DFT results

According to r2SCAN, a Zn atom (neighbours O at 1.94, 2.00 and 2.00 Å; nearest metal Zn at 2.84 Å; 1.94 Å from the defect) with the most spin in its sphere at an O vacancy (charge +1; the missing O was bonded to 1 In and 3 Zn; nearest metals Zn at 1.9 Å, Zn at 2.0 Å, Zn at 2.1 Å, In at 2.2 Å and Zn at 3.1 Å) in amorphous InZnO_x (In/Zn = 1/3) (remark: a learned potential made the glass; it may ionize in a larger cell; this form is never the stable one in HSE06) has a site-projected s spin magnetisation (PAW sphere) of 0.059 electrons, an α minus β p-electron population in the atom's PAW sphere of 0.054 electrons and a d spin density integrated over the atom's PAW sphere of -0.003 electrons.
According to scalar-relativistic r2SCAN, an isolated pair of neutral Co and Se atoms (lowest electronic state found, the interaction energy over the bare nuclei's repulsion) (remark: not checked against measurements) has a screening function φ(0.6 Å) of 0.0370, a screening function φ(0.7 Å) of 0.0251 and a screening function φ(0.8 Å) of 0.0170.
At the r2SCAN+rVV10 on rev-vdW-DF2 geometries level, an ordered monolayer of the carboxylic acid C13H26O2 (R-COOH → RCOO* + ½ H2, R = dodecyl) on (100) face of bare copper (coverage 4.51 molecules nm⁻², 2 per surface cell) (remark: not checked against measurements) shows a per-molecule reaction energy ΔE_r (from the uncoated surface and gaseous reactant, ΔE_r < 0 favorable) of -2.13 eV and a work function Φ of the uncoated substrate of 4.65 eV.
At the r2SCAN level, a complex of a F-on-O substitution and a F-on-O substitution (FO–FO) in α-quartz SiO2 (lowest-energy configuration for each charge state) (remark: not checked against measurements) shows a lowest principal value of the force dipole tensor at defect charge q = 0 (positive when it dilates the crystal) of -2.9 eV, a median of the three elastic dipole tensor eigenvalues for the defect with charge 0 (positive when the crystal tends to expand) of 0.3 eV and a highest principal component of the elastic dipole tensor, P_max (charge state 0, positive for expansion of the host) of 9.2 eV.
At the transition-state theory on optB88-vdW//r2SCAN+rVV10 (no better than guessing on published processes) level, the initial uptake of WCl5 after the inhibitor (dimethylamino)trimethylsilane (100 Pa; a layer with a one-molecule gap in each cell wherever it stays) on W(110) (bare) against a-Si3N4 terminated by NH2 at 4.3 per nm² and NH at 4.3 per nm² (10 Pa precursor partial pressure) (remark: r2SCAN+rVV10 missed its lab check on sticking probabilities; first steps on ideal surfaces, not a film's selectivity; one patch of a glass that a learned potential made; the slab has a lower form; this approach missed its lab check on selectivity; uptake on W(110) may be too high) shows a base-10 logarithm of the uptake rate on W(110) relative to Si3N4 at 250 °C of 0.0, a base-10 logarithm of the uptake rate on W(110) relative to Si3N4 at 400 °C of 0.0 and a base-10 logarithm of the uptake rate on W(110) relative to Si3N4 at 550 °C of 0.0.
At the HSE06 on r2SCAN geometries level, a Zn atom (bonded to 5 O; 3.82 Å from the defect) at an O vacancy holding one H (charge +1; as H on metal; the missing O was bonded to 2 In, 1 Ga and 1 Zn; nearest metals Ga at 1.7 Å, In at 2.4 Å, Zn at 2.6 Å, In at 2.8 Å and Zn at 3.2 Å) in glassy InGaZnO4 (remark: such values missed their lab check; a learned potential made the glass) shows a ⁶⁷Zn quadrupolar coupling constant C_Q of 41.3 MHz.
At the r2SCAN+rVV10 level, a (001)-oriented SrRuO3/P4mm-BaTiO3/SrRuO3 heterostructure with SrO-terminated electrodes under short-circuit boundary conditions (17 cation planes thick, ending in TiO2, cubic perovskite SrRuO3 strained to fit the film, abrupt single-domain model, with Hf in place of all the outermost cations at its top interface, polarized away from the top interface, planes counted from the interface that the polarization points away from) (remark: not checked against measurements) shows a Bader charge averaged over the cations in cation plane 7 of 2.30 e, a Bader charge averaged over the cations in cation plane 8 of 1.56 e, a Bader charge averaged over the cations in cation plane 9 of 2.30 e, a Bader charge averaged over the cations in cation plane 10 of 1.56 e, a Bader charge averaged over the cations in cation plane 11 of 2.30 e and a Bader charge averaged over the cations in cation plane 12 of 1.56 e.
According to rev-vdW-DF2, the reaction RuH2* → RuH* + H* on Al-terminated RuAl(100) has a Ru-H bond length in the transition state (breaking bond) of 2.85 Å, a magnitude of the imaginary vibrational wavenumber at the saddle point, slab kept rigid of 160 cm^-1, a net atomic Bader charges summed over the adsorbate in the transition state of -2.13 e and a ZPE correction to E_a,fwd of -0.11 eV.
According to HSE06-D3(BJ)//r2SCAN+rVV10, the reaction O-H* + MoCl5 → O-MoCl4* + HCl at a full inhibitor layer of butanethiol (bound by BuSH + OH* → C4H9S* + H2O; 4.1 per nm²), less one molecule per cell, on amorphous WO3 with an OH density of 4.1 nm⁻², as a model of native W oxide (cell footprint 1.46 nm²) (remark: not checked against measurements; a structure isn't fully relaxed; one patch of a glass that a learned potential made) has a reaction energy to the fully separated products, referenced to the separated reactants of -0.23 eV.
According to rev-vdW-DF2, CH3O/δ-Ni2Si(100) (Ni-terminated, axes b < a < c) has a Bader charge on the adsorbate (net) of -0.75 e, an adsorption-induced work function change at a coverage of one adsorbate per 1.05 nm² of -0.40 eV and a highest-frequency harmonic mode of the adsorbate of 3035 cm^-1.
According to transition-state theory on r2SCAN+rVV10, the etch step HCl(g) → Cl (on 1 Ga) + H (on 1 As) (HCl splitting its H-Cl bond, starting over Ga and As) on clean GaAs(110) (computational cell spanning 1.35 nm² in the surface plane) (remark: not checked against measurements; a barrierless path may exist; a lower path may exist) has a log base 10 of the number of barrier crossings per second per open site from the gas at 25 °C and 1 Torr of 2.6, a log base 10 of the number of barrier crossings per second per open site from the gas at 250 °C and 1 Torr of 2.6, a log base 10 of the number of barrier crossings per second per open site from the gas at 600 °C and 1 Torr of 2.8, a log10(k/s⁻¹) for barrier crossing from the adsorbed state at 25 °C of 6.4, a log10(k/s⁻¹) for barrier crossing from the adsorbed state at 250 °C of 8.4 and a log10(k/s⁻¹) for barrier crossing from the adsorbed state at 600 °C of 9.5.
At the RPBE//r2SCAN+rVV10 level, the reaction SbH3(g) → SbH2* + H* (dissociative adsorption) at two neighbouring top atoms (bare Si and bare Si) on otherwise hydrogen-terminated Si(111) surface (cell cross-section 1.15 nm² parallel to the surface) (remark: not checked against measurements) shows an E_ads of the unreacted molecule (negative = bound) of -0.33 eV and a reaction energy with the separated reactants as the zero of energy, to the product of -2.36 eV.
According to r2SCAN+rVV10, N2O on 1 ML H-capped 4H-SiC(0001) (one H atop each top Si) (1.02 intact molecules per nm²) (remark: at best metastable, as a reacted form is lower in r2SCAN+rVV10) has a Bader charge on the adsorbate (net, positive for electron loss) of -0.02 e and a vacuum level shift upon adsorption of -0.01 eV.
At the ωB97M-V//ωB97X-D3(BJ) level, gaseous Mg(NH2)(OtBu) (name: amido(tert-butoxo)magnesium) shows an energy of the optimised, rearranged cation relative to the vertically ionised molecule of -0.25 eV.
At the r2SCAN level, an O atom (bonded to 2 In and 1 Ga; 3.25 Å from the defect) at an O vacancy holding one H (charge +1; as H on metal; the missing O was bonded to 2 In, 1 Ga and 1 Zn; nearest metals Zn at 1.9 Å, In at 2.2 Å, Ga at 2.4 Å, In at 2.6 Å and Zn at 3.1 Å) in amorphous In-Ga-Zn-O (In:Ga:Zn = 2:1:2) (remark: not checked against measurements; a learned potential made the glass; without the cell's charged background, about 0.2 eV higher per unit of positive charge; with the core hole its sign may differ) shows an initial-state contribution to the O 1s binding energy shift from the average over O atoms in the defect-free film of -0.35 eV and a defect-induced initial-state shift in the O 1s binding energy of the same atom of 0.10 eV.
At the PBEsol level, antipolar orthorhombic (Pbca) HfO2 with uncompensated vacancies on 1.56% of the O sites (clamped to the polar phase's (001) plane at +2% biaxial strain, in its own lowest orientation, Hf32O63 cell) (remark: not checked against measurements) shows a calculated energy band gap (counting any defect levels) of 1.6 eV.
According to harmonic transition-state theory on r2SCAN+rVV10//rev-vdW-DF2, the elementary step CH2C(O)CHC(CH)O* + O* → CH2C(O)CHC(C)O* + OH* on Mo(321) (remark: the same calculation in rev-vdW-DF2 missed its lab check on barriers) has a log10 of the forward rate constant in s⁻¹ at 200 °C, per site at unit coverages of 0.4, a log10 of the forward rate constant in s⁻¹ at 300 °C, per site at unit coverages of 2.7, a log10 of the forward rate constant in s⁻¹ at 400 °C, per site at unit coverages of 4.2 and a log10 of the site-normalized backward rate constant in s⁻¹ at unit coverages, 300 °C of 3.9.
At the DD-RSH-CAM level, a Gd-on-Zr substitution (GdZr) in orthorhombic HfZrO4 (Cmmm) shows a shortest Gd–O bond length, q = +1 of 2.13 Å, a Δr(Gd) from the lattice site, q = +1 of 0.46 Å, a shortest Gd–O bond length, q = 0 of 2.20 Å, a Δr(Gd) from the lattice site, q = 0 of 0.17 Å, a shortest Gd–O bond length, q = -1 of 2.24 Å and a Δr(Gd) from the lattice site, q = -1 of 0.00 Å.
According to HISS, an O dangling bond (backed by two Hf) near the interface of amorphous HfO2 on monolayer MoS2 (1.2 Å into the amorphous HfO2 from interface 1, Fermi level at the VBM of monolayer MoS2, against H2 molecules) (remark: one site in one model; not checked against measurements) has a defect formation energy from the H-passivated site, charge state +1 of 2.45 eV, a defect formation energy from the H-passivated site, charge state 0 of 3.05 eV and a defect formation energy from the H-passivated site, charge state -1 of 3.24 eV.
At the B2GP-PLYP-D3(BJ)//ωB97X-D3(BJ) level, gaseous InF2(OH) (name: difluoro(hydroxo)indium) (remark: not checked against measurements) shows an ionization energy without geometry relaxation of 12.35 eV, an IE_ad of 11.20 eV, an EA_vert of 1.08 eV, an adiabatic electron affinity of 2.06 eV and a VDE of the anion of 3.16 eV.
At the PW6B95-D3(BJ)//ωB97X-D3(BJ) level, the vapor-phase conversion of WF6 and BCl3 into WClF5 and BCl2F by exchange of ligands (remark: not checked against measurements) shows a Δ_rH(298 K) of -26.7 kJ/mol.
According to ωB97M(2)//PBE0-D3(BJ), the gas-phase reaction SiH3(nPr) → SiH2 + C3H8 has a ΔH_rxn at 298 K of 222.2 kJ/mol.
At the harmonic transition-state theory on rev-vdW-DF2 level, scission of SiH3F* into SiH2F* and H* on Si-terminated MnP-type RhSi(011) (cell axes ordered b < a < c) (remark: this method missed its lab check on barriers; no saddle was found on the path) shows a log10(k_f/s⁻¹) at 200 °C of 11.0, a log10(k_f/s⁻¹) at 300 °C of 11.7, a log10(k_f/s⁻¹) at 400 °C of 12.2, a log10 of the site-normalized backward rate constant in s⁻¹ at unit coverages, 300 °C of 4.3 and a reactive sticking coefficient at 300 °C (log10) of -0.1.
At the r2SCAN+rVV10//rev-vdW-DF2 level, the reaction CC(O)O* → CO2* + C* on Ir(211) (remark: the same calculation in rev-vdW-DF2 missed its lab check) shows an activation energy from the adsorbed reactant of 1.13 eV.